Task: estimate the PBEsol result for BeKP (space group P-6m2, hexagonal).
Answer: enthalpy of formation -0.4 eV atom⁻¹

Task: estimate the MACE-MPA-0 (machine-learned potential) result for LaSnSbO6 (space group P312).
Answer: enthalpy of formation -2.3 eV atom⁻¹